Calculated properties

Calculations on orthorhombic NiAl₇Cu₄O₁₆ (space group Cmm2) (dopants on nearby sites) with PET-OMat-S (machine-learned potential) (remark: doubtful: the cells may differ in a second way, such as a distortion that only some of them made, so their differences needn't come from the stated change) yield an E_int of the pair (< 0 for attraction) of 0.132 eV.
Calculations on a Bi_Sr center in double perovskite TaAlSr₂O₆ (space group Fm3̄m) (1 of 8 replaced) with AM05 yield a total spin moment per cell of 0.998 Bohr magnetons and a largest atomic spin magnetic moment of 0.415 Bohr magnetons.
Calculations on the trigonal Ag₂RhMg₃(101̄0) surface (space group P3̄m1) (11.8 Å thin film) with HSE yield a theoretical bandgap of 0.0 eV.
Calculations on a Si_Ga center (site 1 of 2) in monoclinic Ga₄ZnGeN₆ (space group Cm) (1 of 12 replaced) with r²SCAN+D3(BJ)-ATM yield a theoretical widest gap in the density of states around E_F of 1.720 eV and a theoretical HOMO-LUMO gap of 0.000 eV.
Calculations on the monoclinic LaCN₂F(1 1 0) surface (space group P2₁/m) (6.3 Å thin film) with HISS (remark: doubtful: the cells may differ in a second way, such as a distortion that only some of them made, so their differences needn't come from the stated change) yield a theoretical bandgap of 5.4 eV.
Calculations on a neutral Irᵢ center in monoclinic GaIr₄Y₄ (space group C2/m) (supercell of 27 atoms) with r²SCAN+SOC yield an electronic density of states near the Fermi level (within about 0.4 eV) of 0.554 states/eV per atom.
With HSE, we obtain for the (100) surface of BaSrW2O8 (space group I-4m2) (3.9 Å film) a ⟨d_NN⟩ of 1.901 Å, a film thickness (nucleus to nucleus) of 2.715 Å and a minimum interatomic distance of 1.751 Å.
With PET-OMat-S (machine-learned potential), we obtain for a neutral V_Cs center in trigonal ThCs₂Cl₆ (space group P3̄m1) (27-atom cell, chemical potentials of the pure elements) an E_form of 4.4 eV.
Calculations on rhombohedral ordered Sc₂Sn₀.₂₅Ge₀.₇₅Se (space group R3̄m) with r²SCAN-L (remark: doubtful: it includes the strain energy of another functional's geometry) yield an enthalpy of mixing ΔH_mix from the R3̄m end members Sc₂GeSe and Sc₂SnSe of 5.245 meV atom⁻¹.
Calculations on the (010) surface of In2AlSb3 (space group Cm) (5.8 Å film) with GGA-PBEsol yield a surface energy of 0.3 J/m^2.
With optPBE-vdW, we obtain for a neutral Zn vacancy (9-fold site) in MgScZn3 (space group P21/m) (40-atom cell) an electronic density of states near the Fermi level (within about 0.4 eV) of 0.556 states/eV per atom.
With r²SCAN, we obtain for a neutral V_Se center (site 3 of 6) in trigonal ordered Sn₀.₅Ge₀.₅Se (space group P3m1) (supercell of 36 atoms) an average outward movement of the atoms coordinating the defect site of -0.103 Å and a largest host-atom relaxation distance of 0.663 Å.
Calculations on a neutral V_Zr center (next to 2 S and 4 Se) in monoclinic ZrSSe (space group P2/m) (24-atom cell, chemical potentials of the pure elements) with rVV10 yield an E_form of 6.7 eV.
With r²SCAN, we obtain for a neutral Znᵢ center in tetragonal Zn₂Ru₂YC (space group P4/mmm) (supercell of 24 atoms) an electronic density of states near the Fermi level (within about 0.4 eV) of 0.373 states/eV per atom.
With GGA-PBEsol, we obtain for trigonal NbSc₂Ba₃O₉ (space group P3̄m1) a lattice constant a of 5.812 Å and a cell parameter along the c axis of 7.144 Å.
With CAM-B3LYP, we obtain for a neutral F vacancy (site 2 of 3) in Mn3ZnF8 (space group C222) (36-atom cell) (remark: not the ground state; doubtful) a theoretical widest gap in the density of states around E_F of 4.098 eV.
With GGA-PBEsol, we obtain for the (101) surface of Hf4SiP (space group P4/mcc) (8.1 Å film) a theoretical bandgap of 0.0 eV.
With SCAN+rVV10, we obtain for a Ba_La center (next to 4 Pd and 8 Si) in orthorhombic PdLa₂Si₃ (space group Fmmm) (1 of 8 replaced) (remark: doubtful: it includes the strain energy of another functional's geometry) a substitution energy of 1.3 eV.
Calculations on cubic Pt₇Cr (space group Fm3̄m) with LDA (VWN) yield an electronic density of states near the Fermi level (within about 0.4 eV) of 1.306 states/eV per atom, a spin polarization around the Fermi energy of 24.35 % and a largest atomic spin magnetic moment of 2.786 Bohr magnetons.
With GGA-PBEsol, we obtain for the trigonal ordered Cd₀.₂₅Zn₀.₇₅S₀.₅Te₀.₅(112̄0) surface (space group P3m1) (4.1 Å thin film) a surface energy of 0.3 J/m^2.
With MACE-MPA-0 (machine-learned potential), we obtain for tetragonal Ga₃MoZr₄ (space group I4/mcm) a mean atomic volume of 19 Å^3/atom.
With DFT-LDA, we obtain for a neutral V_Ag center (next to 11 Ag and 1 P) in tetragonal Ag₈P (space group I4/mmm) (27-atom host supercell, Ag-rich regime) (remark: doubtful: it includes the strain energy of another functional's geometry) an E_form of 1.3 eV.
With MS0, we obtain for the orthorhombic PdScSi(0 0 1) surface (space group Pnma) (14.9 Å thin film) (remark: doubtful: it includes the strain energy of another functional's geometry) a surface energy of 1.9 J/m^2.
Calculations on monoclinic Zn₄Ir₂Ru₂Sc₃Mg (space group Cm) with r²SCAN yield an electronic density of states near the Fermi level (within about 0.4 eV) of 0.442 states/eV per atom and an enthalpy of mixing ΔH_mix from the Amm2 end members Mg₂RuIrZn₂ and Sc₂RuIrZn₂ of -23.51 meV atom⁻¹.
Calculations on a two-dimensional crystal of monoclinic ordered In₀.₇₅Ga₀.₂₅Te₀.₂₅Se₀.₇₅ (space group Pm) (1L) with r²SCAN+D3(BJ) (remark: doubtful) yield an electron affinity of 3.8 eV.
Calculations on the (100) surface of SrTcO3 (space group C2/m) (6.1 Å film) with DFT-LDA yield a theoretical smallest valence-to-conduction band gap at the same k-point of 0.661 eV.
With r²SCAN, we obtain for the orthorhombic Hf₂N(0 0 1) surface (space group Pnnm) (8.0 Å thin film) a surface energy of 2.5 J/m^2.
With HSE, we obtain for the tetragonal BiZrHf(1 1 0) surface (space group I4mm) (13.2 Å thin film) a work function φ of 3.8 eV.
Calculations on a neutral Ptᵢ center in trigonal Sn₃Pt₂RhLa₃ (space group P31m) (supercell of 27 atoms) with rMS-RPBEl yield an electronic density of states near the Fermi level (within about 0.4 eV) of 0.434 states/eV per atom.
With vdW-DF2, we obtain for the (11-20) surface of Ti4InSiC2 (space group P-6m2) (4.6 Å film) (remark: doubtful: it includes the strain energy of another functional's geometry) a surface energy of 1.9 J/m^2.
With DFT-LDA, we obtain for a thin film exposing the (100) face of CdCsAs (about 9 Å thick, orientation given in the ordered crystal's axes, with phosphorus in place of the outermost arsenic) an ionization potential (IP) of 2.7 eV.
With HSE, we obtain for the (100) surface of BaPtNiAl5 (space group Imm2) (6.2 Å film) an electronic density of states near the Fermi level (within about 0.2 eV) of 0.463 states/eV per atom.